DFT results

## Pt2Ag3 [No. 139]
DFT-PBEsol results
remark: without LO-TO splitting
highest zone-center phonon frequency: 185 cm-1

## Cd2IrO4 [No. 10], lattice fixed to that of Mn2IrO4
SevenNet-0 (machine-learned potential) results
bulk modulus: 152 GPa

## Mn3CoNi4 [No. 123], biaxially strained by +3% in the (001) plane
DFT-PBEsol results
lattice constant a: 2.497 Å
lattice constant c: 13.89 Å
density: 8.791 g/cm³
mean distance to the nearest neighbour: 2.468 Å
shortest distance from Co to its first shell of neighbours: 2.458 Å
longest distance from Co to its first shell of neighbours: 2.497 Å

## BaAuP [No. 119]
DFT-r2SCAN results
bulk modulus: 62 GPa

## Na2InAlS4 [No. 82]
DFT-HSE06 results
mean electron effective mass: 0.32 m_e

## RbGeBi [No. 186]
DFT-PBEsol results
volume: 35.3 Å³/atom

## S [P3221], +0.5% uniaxial strain along [0001]
HSE06+D3 results
calculated band gap: 3.39 eV
experimental value: unstrained S (native sulfur, Fddd): band gap = 2.6 eV (approximate)

## Na2InBiI6 [No. 146], biaxially strained by -1% in the (0001) plane
CHGNet 0.3.0 (machine-learned potential) results
energy relative to the unstrained cell: 0.183 meV/atom
mean in-plane stress, positive in tension: -0.066 GPa

## Cs2La2SSe3 [P3m1]
DFT-PBEsol results
elastic Debye temperature: 200.7 K

## NaLiRaSnTe4 [No. 82]
M06-2X results
calculated smallest direct gap: 4.037 eV
median energy of the optical transitions: 7.723 eV

## Hf2W7 [No. 164], biaxially strained by -1% in the (0001) plane
DFT-r2SCAN results
calculated band gap: 0.00 eV

## CaCoNi3O8 [No. 166]
DFT-PBEsol results
volume: 11.3 Å³/atom

## Fe5Pt4Ni [No. 123]
HSEsol results
volume: 13.4 Å³/atom

## TiSiO4 [No. 65]
GW (G₀W₀@PBE) results
calculated smallest direct gap: 2.871 eV

## VSSe [No. 8]
r2SCAN+D3(BJ) results
formation energy: -0.97 eV/atom

## GdMnSi [No. 129], +1% (100) biaxial strain, out-of-plane dimension fixed
PET-OMat-S (machine-learned potential) results
energy relative to the unstrained cell: 2.127 meV/atom
mean in-plane stress, positive in tension: 1.737 GPa

## LiScZr2O6 [No. 146]
vdW-DF results
formation energy: -3.49 eV/atom

## NbMnRuGa [No. 216], biaxially strained by -3% in the (001) plane
PBEsol+DMFT results
largest lasting moment of a d shell in the paramagnet: 1.115 μB
largest instantaneous moment of a d shell: 2.189 μB
mass enhancement of the quasiparticles: 1.878

## MgTiO3 [No. 155], R32 ordering, 75% unlike pairs
DFT-HSE06 results
energy relative to the R-3 order with 25% unlike pairs: 55.54 meV/atom

## Ba2MgBi2 [Cmc21], -2.4% uniaxial strain along [010]
DFT-PBEsol results
mean electron effective mass: 0.09 m_e

## TiNbMo6 [No. 123]
LDA (VWN) results
density of states within about 0.2 eV of the Fermi level: 0.619 states/eV per atom

## Ge2TiSe2Te2 [No. 12]
r2SCAN+rVV10 results
remark: doubtful: the cell's symmetry or starting geometry may have kept it from a lower structure
density of states within about 0.2 eV of the Fermi level: 0.273 states/eV per atom

## Y3CoC4 [C2/m]
DFT-HSE06 results
formation energy: -0.28 eV/atom

## B20 RuGe [No. 198], +1.5% strain applied along the [001] axis
DFT (LDA) results
volume: 14.0 Å³/atom